Simulation summary

HSE06 hybrid DFT run on MgZnSe2 (space group P-4m2), Bi on Mg's site, an ordered alloy (remark: a lower state may be missing; a charge may not be stable; a further charge may be stable) finished: minimum stable charge state = -1 e
HSE06 hybrid DFT run on Al8SbAs7 (space group F-43m), interstitial phosphorus atom (P_i), an ordered alloy (remark: a lower state may be missing; a further charge may be stable; this method missed its lab check) finished: minimum stable charge state = -1 e
DD-RSH-CAM run on orthorhombic tantalum(V) nitride, substitutional lead on the tantalum site (PbTa), on the 8f site with 6 N neighbours at a mean 2.09 Å (remark: a charge may not be stable; this method missed its lab check) finished: minimum stable charge state = -3 e
r2SCAN+rVV10 with HSE06 band edges run on Al2SbAs (space group P-4m2), interstitial molybdenum atom (Mo_i), an ordered alloy (remark: a lower state may be missing; a further charge may be stable) finished: minimum stable charge state = 0.00 e
r2SCAN with HSE06 band edges run on rhombohedral lanthanum aluminate, interstitial molybdenum atom (Mo_i) (remark: a lower state may be missing; a charge may not be stable; a further charge may be stable) finished: minimum stable charge state = -2 e
r2SCAN with HSE06 band edges run on rhombohedral yttrium oxyfluoride (space group R-3m), substitutional erbium on the yttrium site (ErY) (remark: a charge may not be stable; the carriers may be the host's own; a further charge may be stable) finished: minimum stable charge state = -2 e